Q: What does HSE06 on r2SCAN geometries give for an O atom (bonded to 1 In, 1 Ga and 1 Zn; to 3 In and 1 Ga without the defect; 2.33 Å from the defect) at an O vacancy holding one H (charge -1; as H on metal; the missing O was bonded to 3 In and 1 Ga; nearest metals In at 1.6 Å, In at 1.7 Å, In at 2.5 Å, In at 3.3 Å and In at 3.4 Å) in amorphous 4:1:1 indium-gallium-zinc oxide (remark: such values missed their lab check; a learned potential made the glass; it may ionize in a larger cell; metals trap two of the electrons, and in HSE06 such forms are almost never as stable as charge +1)?
A: The quadrupole coupling C_Q of ¹⁷O is 2.94 MHz.

Q: What does r2SCAN+rVV10//rev-vdW-DF2 give for the reaction Sc(acac)2* → Sc(CH3C(O)CHC(CH2)O)(acac)* + H* on Al/Sc-terminated Al3Sc(111) (acac: acetylacetonate) (remark: the same calculation in rev-vdW-DF2 missed its lab check)?
A: The activation barrier from the adsorbed reactant is 0.66 eV.

Q: What does PBE0-D3(BJ)//ωB97X-D3(BJ) give for dissociative electron capture by gaseous CuCl(N2) to give Cu(N2)⁻ and atomic chlorine (remark: not checked against measurements)?
A: The thermochemical threshold energy at 0 K is 3.61 eV.

Task: estimate the HSE06 on r2SCAN geometries result for a Zn atom (bonded to 4 O; 2.68 Å from the defect) at interstitial H (charge -1; as a hydroxyl; nearest metals Ga at 2.5 Å, Ga at 2.6 Å, Zn at 2.7 Å, Zn at 2.7 Å and Zn at 3.0 Å) in amorphous 2:1:2 indium-gallium-zinc oxide (remark: such values missed their lab check; a learned potential made the glass; it may ionize in a larger cell; metals trap two of the electrons, and in HSE06 such forms are almost never as stable as charge +1; includes a lasting rearrangement of the glass).
Answer: quadrupole coupling C_Q of ⁶⁷Zn 14.5 MHz

Task: estimate the DFT-PBEsol result for the band of the antisymmetric Mo-F stretch of F bonded to Mo (mixed with the torsion of NH2 bonded to Si; the lower in wavenumber of 2 such; one mode per cell) at the reacting site after the step N-MoF5* + NH3 → N-MoF4(NH2)* + HF (earlier: MoF6 binds at N-H and loses F as HF; one surface proton had also moved) on β-Si3N4(0001) with 6.0 NH2/nm² and 6.0 NH/nm² (lateral cell size 1.5 nm²) (remark: such values missed their lab check in r2SCAN+rVV10; the product may have lower forms; less sure, as it couples to atoms that were held).
Answer: harmonic wavenumber 464 cm-1

Q: What does B2GP-PLYP-D3(BJ)//ωB97X-D3(BJ) give for the gas-phase dissociation SiMe3(NEtMe) → SiMe2(NEtMe) + CH3 (remark: not checked against measurements)?
A: The bond dissociation energy at 0 K is 3.76 eV.

Task: estimate the LAK on r2SCAN geometries result for an H on metal at interstitial H (charge -1) in amorphous In-Ga-Zn oxide (In:Ga:Zn = 2:2:1) (remark: such values missed their lab check, which had only other elements; a learned potential made the glass; some sites aren't minima in HSE06; some sites include a lasting rearrangement of the glass; most sites probably have a lower form).
Answer: size of the quadrupole coupling C_Q of ²H (mean over 32 sites) 0.058 MHz, size of the quadrupole coupling C_Q of ²H (lowest of 32 sites) 0.014 MHz, size of the quadrupole coupling C_Q of ²H (highest of 32 sites) 0.089 MHz, scatter (1σ) of the size of the quadrupole coupling C_Q of ²H (over 32 sites) 0.017 MHz, size of the quadrupole coupling C_Q of ²H (mean over the 4 sites where it's bonded to 1 Ga) 0.078 MHz and size of the quadrupole coupling C_Q of ²H (mean over the 3 sites where it's bonded to 1 Ga and 1 Zn) 0.059 MHz

Task: estimate the DFT-r2SCAN result for Cd-doped layered hexagonal ZnO (4.17% of cation sites, layers held flat) (stress-free, Zn46Cd2O48 SQS supercell, one configuration) (remark: not checked against measurements).
Answer: energy relative to the wurtzite phase 118.1 meV per formula unit

Q: What does r2SCAN+rVV10 give for perovskite-phase SrHfO3 with Ta occupying 1 of the Hf sites and N occupying 1 of the O sites in 8 formula units (lowest-energy configuration found, zero stress, space group P1, pseudocubic axes with a ≤ b ≤ c) (remark: not checked against measurements; the cell is polar, so this may be a frozen ferroelectric's response; includes local shifts around the defects)?
A: The ionic polarization from formal charges is 3.0 μC/cm².

Q: What does B3LYP-D4/C-PCM give for the first transition state in the aqueous cleavage of the Si-Si bond of Si(OH)3-SiH3 (a cluster model of silicon) by HF (1 further explicit water, etchant at 1 mol/L, associative path; at this point: Si-F forms and 2 H transfers)?
A: The Si-Si distance (bond to the leaving group) is 2.338 Å, the magnitude of the imaginary frequency is 158 cm-1, the Si-F distance (forming bond) is 1.982 Å and the angle between the forming bond and the bond to the leaving group is 81 degrees.

Task: estimate the DFT-HSE06 result for GaN (wurtzite), Sc content 58.3% of cation sites (zero stress, single Sc28Ga20N48 SQS, monodomain state) (remark: the same calculation in r2SCAN+rVV10 missed its lab check).
Answer: piezoelectric constant d33,f of a clamped film (along c) 32.69 pm/V

Task: estimate the optB86b-vdW on r2SCAN geometries result for the Zn interstitial in TiSi2 (titanium disilicide) (Fddd) (remark: not checked against measurements).
Answer: solution energy (against bulk Zn) 2.73 eV